NiAl2 [I4/mmm, tetragonal], point defect Zn_Al (10-fold site), site fraction 1/20 by BEEF-vdW (remark: doubtful: it includes the strain energy of another functional's geometry) => ΔE_sub 0.82 eV
CaCu2O3 [Pmmn, orthorhombic], point defect Mg_Cu, site fraction 1/16 by r2SCAN+SOC (remark: doubtful: it includes the strain energy of another functional's geometry) => ΔE_sub -3.64 eV
ordered PbSe0.5Te0.5 [Pm, monoclinic], point defect As_Te (site 3 of 3), site fraction 1/6 by DFT (r2SCAN) (remark: doubtful) => ΔE_sub 1.19 eV
MgCr2O4 [I41/amd], Cd substituting for Cr, 1 in 8 by optB88-vdW (remark: doubtful: it includes the strain energy of another functional's geometry) => ΔE_sub 3.21 eV
V3Mo3B4 [C2, monoclinic], point defect Nb_V (6-fold site), site fraction 1/9 by hybrid DFT (HSE06) (remark: doubtful: it includes the strain energy of another functional's geometry) => ΔE_sub 0.22 eV
Cu2HgSiS4 [Pmn21], Sn substituting for Si, 1 in 4 by DFT (LDA) (remark: doubtful: it includes the strain energy of another functional's geometry) => ΔE_sub 1.25 eV
BaMgTe2O7 [Ama2], La substituting for Ba, 1 in 4 by DFT-PBEsol => ΔE_sub -0.72 eV
Pt9Pd2Au [P4/mmm], Ni substituting for Pt (site 3 of 4), 1 in 36 by r2SCAN+rVV10 (remark: doubtful: it includes the strain energy of another functional's geometry) => ΔE_sub -0.05 eV
Hf5TiN6 [P-6m2, hexagonal], point defect Zr_Ti, site fraction 1/4 by DFT (r2SCAN) => ΔE_sub -0.41 eV
Heusler Co2MnGa, vanadium at the Co position, site fraction 1/16 by DFT-PBEsol (remark: doubtful) => ΔE_sub 0.46 eV
Zr6PtPd [Pm-3, cubic], point defect Na_Zr, site fraction 1/24 by hybrid DFT (HSE06) => ΔE_sub 2.46 eV
niobium (Nb), point defect Al_Nb, site fraction 1/32 by hybrid DFT (HSE06) => ΔE_sub -0.92 eV
wolframite indium tantalate, point defect Y_Ta, site fraction 1/4 by MACE-MPA-0 (machine-learned potential) => ΔE_sub 3.20 eV
Zn3Mo2O9 [P21/m, monoclinic], point defect Ge_Zn (site 2 of 3), site fraction 1/6 by DFT (LDA) (remark: doubtful: it includes the strain energy of another functional's geometry) => ΔE_sub 1.66 eV
MnCo3Ga4 [P4/mmm, tetragonal], point defect Pd_Co (8-fold site), site fraction 1/12 by DFT-PBEsol => ΔE_sub -0.17 eV
Au3Zn [P-6m2], Ag substituting for Zn, 1 in 9 by DFT (r2SCAN) (remark: doubtful) => ΔE_sub 0.52 eV